First-principles data

## Mg3CdTe4 (Pm-3m)
DFT-PBEsol results
v$_{L}$ (polycrystal): 4.071 km s⁻¹
transverse wave speed c$_{T}$ in a polycrystalline solid: 2.308 km s⁻¹
Debye temperature from elastic constants: 257.3 K

## RhZr$_{4}$Ge (I422, no. 97), (100) facet, 9.8 Å film
DFT-PBEsol results
DOS within ~0.2 eV of E$_{F}$: 1.143 states/eV per atom